DFT results

Formula  Space group  Method  Bulk elastic modulus [GPa]  observed
Al$_{3}$Sc$_{2}$Gd$_{3}$O$_{12}$ garnet  -  r2SCAN+rVV10  174  bulk modulus = 191.6 GPa (garnet)
Pt$_{3}$CuO$_{4}$  Cmmm, No. 65  r2SCAN meta-GGA  193  -
KSiTe$_{2}$  P-42$_{1}$c, No. 114  r2SCAN+rVV10  8  -
MgWO$_{4}$·H$_{2}$O  P-1, No. 2  r2SCAN meta-GGA  57  -
K2Zn5Te6  P-4m2  r2SCAN+rVV10  40  -
Cu$_{3}$Ca$_{2}$Ba$_{2}$O$_{8}$  I4/mmm, No. 139  r2SCAN meta-GGA  115  -
Hg$_{4}$Rh  Im-3m, No. 229  r2SCAN+rVV10  79  -
Nb$_{2}$TiSr$_{2}$Tl$_{2}$O$_{10}$  Ccc2, No. 37  r2SCAN meta-GGA  51  -
AlBeY$_{2}$BO$_{7}$  P2$_{1}$, No. 4  r2SCAN meta-GGA  176  -
Sn$_{2}$Fe$_{3}$Ge  P6/mmm, No. 191  DFT (PBEsol)  136  -
Pd$_{3}$K$_{6}$Br$_{4}$Cl$_{8}$  Amm2, No. 38  r2SCAN+rVV10  17  -
Ni3Ga2GeSi3  Pmmn  r2SCAN meta-GGA  149  -
Re$_{5}$CN  P-6m2, No. 187  r2SCAN meta-GGA  417  -
Sn$_{3}$SrSb$_{4}$  Pnma, No. 62  r2SCAN+rVV10  35  -
Na2Hf3N4  R-3m  DFT (PBEsol)  91  -
aluminium monoxycarbide (Al$_{2}$CO)  I-42d, No. 122  r2SCAN meta-GGA  167  -